Zr6FeGa2 (space group P-62m, no. 189), neutral gallium monovacancy, 27-atom simulation cell by r²SCAN+rVV10 → density of states within about 0.4 eV of the Fermi level 1.076 states/eV per atom
La5NS4 (space group I4/mmm), (110) surface, 11.5 Å film by HISS → work function 1.71 eV
Li2SrSnSe4 (space group I-42m, no. 121), neutral strontium on the lithium site, 32-atom cell, μ_i = μ_i(pure element) by PBEsol → formation energy -0.19 eV
Hf2Pd9Sn (space group P4/mmm, no. 123), tantalum substitutional on hafnium, 1 of 4 replaced by PET-OMat-S (machine-learned potential) → substitution energy 1.76 eV